Calculated properties

Formula; Symmetry; Method; Result
triclinic C8H12Cl6CuN4S2; P-1, No. 2; r2SCAN+rVV10; "energy above hull 183 meV/atom; cohesive energy 4.14 eV/atom; density 1.91 g/cm³"
CaCu5-type SrCu5; -; r2SCAN meta-GGA; "shear modulus 33.8 GPa; Young's modulus 90.3 GPa; Poisson ratio 0.34; density 7.16 g/cm³; hydrostatic bulk modulus 90.7 GPa; universal anisotropy index 0.22"
SrAu12Al6; R-3m; r2SCAN meta-GGA; calculated band gap 0.0 eV
monoclinic RhTi2Te4; C2/m, No. 12; r2SCAN meta-GGA; volume 24 Å³/atom
rhombohedral K8Au6O; R-3, No. 148; r2SCAN meta-GGA; energy of formation -0.5 eV/atom
tetragonal Pd8Al; I4/mmm, No. 139; r2SCAN meta-GGA; "absorption of a small sphere in water (400 to 700 nm) 18 μm²/μm³; absorption of a small sphere in water (700 to 1350 nm) 3.4 μm²/μm³"
K3Ca2PuO6; C2/m; r2SCAN shifted to the HSE06 gap; "refractive index at 589 nm (perpendicular to the ab plane) 1.80; refractive index at 589 nm (at 9° from b) 1.86; refractive index at 589 nm (at 10° from a) 1.87"
orthorhombic CuMg14CoO16; Pmmm, No. 47; r2SCAN+U; "field gradient Vzz (Cu) -20.1 ×10²¹ V/m²; field gradient's asymmetry (Cu) 0.79; quadrupole coupling size (Cu) 107 MHz; highest NQR line (Cu) 58.6 MHz; field gradient Vzz (Co) 10.3 ×10²¹ V/m²; field gradient's asymmetry (Co) 0.47"
LiTl3Zr2S6; C2/m; HSE06 hybrid DFT; calculated band gap 1.5 eV
CsKPuBr6; P-31c; HSE06 hybrid DFT; calculated least direct gap 2.28 eV
Fe4Pd15Sb; P4/mmm; r2SCAN meta-GGA; "states at the Fermi level per eV per atom of its element (Fe 3d) 0.42; states at the Fermi level per eV per atom of its element (Pd 4d) 0.36; states at the Fermi level per eV per atom of its element (Sb 5s) 0.034; states at the Fermi level per eV per atom of its element (Sb 5p) 0.40"
orthorhombic RaPb2S3; Immm, No. 71; r2SCAN+rVV10 shifted to the HSE06 gap; "calculated onset above band gap 0.12 eV; onset of direct absorption at 10 per μm 2.44 eV; direct absorption at 589 nm 0.00 per μm; efficiency of an ideal solar cell 0.5 μm thick by direct absorption 15.8 %"
monoclinic ordered Hg0.5Cd0.5Te; Cm, No. 8; r2SCAN+rVV10; "gap slope with pressure 62.3 meV/GPa; calculated gap slope with log volume -2.65 eV; calculated least direct gap slope with log volume -2.65 eV; hydrostatic bulk modulus 42.6 GPa"
cubic ordered Ba0.125Sr0.75Ca0.125; Pm-3, No. 200; r2SCAN meta-GGA; "mean Bader basin volume (Ba) 61.4 Å³; mean Bader basin volume (Sr) 51.6 Å³; mean Bader basin volume (Ca) 77.4 Å³"
orthorhombic NbMnNiPt; Pmmm, No. 47; r2SCAN meta-GGA; "mean Bader charge (Nb) 1.17 e; mean Bader charge (Mn) 0.45 e; mean Bader charge (Ni) -0.29 e; mean Bader charge (Pt) -1.32 e"
Co2SiO4; Fd-3m; r2SCAN+U; mean electron mass 9.30 m_e